RbLuZnF6 in Imma
functional: PBE0
calculated electronic band gap: 7.36 eV

LiCu3H4 in I-42m
functional: hybrid DFT (HSE06)
calculated electronic band gap: 1.33 eV